First-principles data

With r2SCAN+rVV10, we obtain for the added Cu atom (originally bonded to 3 Cu) carrying 2 hfac on Cu(111) with one atom added on the surface (1.37 nm^2 surface supercell) (remark: a state may be metastable; crowded by its periodic images) a Bader charge of the Cu atom of 0.72 e, a total Bader charge of the ligands of -1.68 e, an outward displacement of the Cu atom of 0.16 Å, a length of the Cu atom's shortest bond to the surface of 2.42 Å and a number of the Cu atom's remaining bonds to the surface of 3.

Calculations on a bilayer of WSSe (S-W-Se from the bottom) on WSSe (Se-W-S from the bottom) in AbA BaB stacking (stacking written from the bottom layer up, anion sites capitalized) with r2SCAN+rVV10 (remark: not checked against measurements) yield an interlayer spacing between the facing atomic planes of 3.121 Å, an interlayer shear mode of rigid layers of 15.3 cm-1 and an interlayer breathing mode of rigid layers of 28.3 cm-1.

Calculations on Si-doped polar orthorhombic (Pca2_1) Hf0.5Zr0.5O2 with Si on 3.12% of the cation sites and uncompensated vacancies on 1.56% of the O sites (zero stress, single Zr16Hf15SiO63 SQS, single domain, axis 1 ∥ long axis, axis 3 ∥ P (fluorite reference)) with DFT-HSE06 (remark: not checked against measurements) yield an elastic constant C11 of 333 GPa, an elastic constant C22 of 381 GPa, an elastic constant C33 of 383 GPa, an elastic constant C23 of 123 GPa, an elastic constant C13 of 93 GPa and an elastic constant C12 of 121 GPa.

Calculations on the boron–osmium neutral-atom pair in isolation (lowest electronic state found, relative to the separated-atom limit) with scalar-relativistic Hartree-Fock (remark: not checked against measurements; lacks spin-orbit coupling, which matters here) yield an interaction energy (0.7 Å apart) of 192.5 eV, an interaction energy (0.8 Å apart) of 113.6 eV, an interaction energy (0.9 Å apart) of 68.36 eV, an interaction energy (1 Å apart) of 41.00 eV, an interaction energy (1.1 Å apart) of 23.65 eV and an interaction energy (1.2 Å apart) of 13.17 eV.

With HSE06-D3(BJ)//r2SCAN+rVV10, we obtain for a neutral In atom on Al's site in Al-adatom (2 × 2) structure of the clean AlN(0001) surface (slab area 1.00 nm² per cell) (remark: its k-points omit Γ, so the gap may be too wide) a calculated gap of the thin slab with its surface states (with In in the top atomic layer (a threefold site)) of 1.17 eV, a highest occupied level of the slab (with In in the top atomic layer (a threefold site), relative to vacuum) of -4.62 eV, a lowest unoccupied level of the slab (with In in the top atomic layer (a threefold site), relative to vacuum) of -3.44 eV, a calculated gap of the thin slab with its surface states (with In in the third atomic layer) of 1.73 eV, a highest occupied level of the slab (with In in the third atomic layer, relative to vacuum) of -4.58 eV and a lowest unoccupied level of the slab (with In in the third atomic layer, relative to vacuum) of -2.84 eV.

With HSE06 on r2SCAN geometries, we obtain for an In atom (bonded to 6 O at 2.09 to 2.36 Å) in amorphous phase of In-Ga-Zn-O with 3:1:1 cation stoichiometry (defect-free, melt-quenched sample 4) (remark: such values missed their lab check, which had only other elements; a learned potential made the glass) a quadrupole coupling C_Q of ¹¹⁵In of -271 MHz.

Calculations on gaseous Ca(O2CH) (name: (formato)calcium) with ωB97X-D3(BJ) yield a Ca-O distance (center to ligand) of 2.285 Å and a O-Ca-O angle of 58 degrees.

Calculations on an In atom (neighbours O at 2.07, 2.12, 2.15, 2.30 and 2.34 Å; H at 2.05 Å; nearest metal Zn at 3.04 Å; 2.05 Å from the defect) at an O vacancy holding one H (charge 0; as H on metal; the missing O was bonded to 1 In, 1 Ga and 2 Zn; nearest metals Zn at 1.7 Å, Zn at 1.9 Å, Ga at 2.2 Å, In at 2.3 Å and Zn at 2.8 Å) in amorphous In-Ga-Zn oxide (In:Ga:Zn = 1:3:6) with HSE06 on r2SCAN geometries (remark: a learned potential made the glass; it may ionize in a larger cell; this form is never the stable one in HSE06) yield a net s spin on the atom (in its PAW sphere) of 0.007 electrons, a net p spin on the atom (in its PAW sphere) of 0.006 electrons and a net d spin on the atom (in its PAW sphere) of 0.004 electrons.

With r2SCAN-D4//ωB97X-D3(BJ), we obtain for the gas-phase dissociative electron attachment e⁻ + Si(NH2)(OMe)2 → Si(NH2)(OMe) + OCH3⁻ (remark: not checked against measurements) a thermochemical threshold energy at 0 K of 1.45 eV.

With r2SCAN+rVV10, we obtain for ZrO2:Ca (Pca2₁, 3.12% cation-site substitution, 1.56% of O sites vacant for charge balance) ((001) film with ε_xx = ε_yy = +2% in the film plane, one Zr31CaO63 SQS supercell, all polar units switched together via the tetragonal phase) (remark: this method missed its lab check; the tetragonal structure is no minimum here, so the path may pass by others; real films switch at far lower fields) an intrinsic coercive field from the path's steepest slope (forward) of 6.5 MV/cm and an intrinsic coercive field from the path's steepest slope (backward) of 5.2 MV/cm.

With r2SCAN+rVV10, we obtain for a free-standing HfO2 slab (parent phase: tetragonal P42/nmc, orientation: (110), cation layers: 6) (orientation referred to a 3.6 Å × 3.6 Å × 5.2 Å cell, in-plane strain ε_xx = ε_yy = +3%, uncovered faces, symmetry kept fixed) (remark: this method missed its lab check; keeps its phase only while its symmetry is held) a change from the bulk in the spacing between cation layers 1 and 2 (counted from the surface, mean of both faces) of 2.1 %, a change from the bulk in the spacing between cation layers 2 and 3 (counted from the surface, mean of both faces) of 1.1 % and a change from the bulk in the spacing between cation layers 3 and 4 (counted from the surface, mean of both faces) of 0.6 %.

With DFT-r2SCAN, we obtain for Sn-doped GaN (P63mc, 2.78% of Ga sites substituted, 1.2×10²¹ cm⁻³) (periodically doped with neutral impurities, r2SCAN cell parameters from before doping) (remark: not checked against measurements) a change from spin-orbit coupling in the Fermi level's depth in the band (undoped host with as many electrons in rigid bands) of 0.000 eV.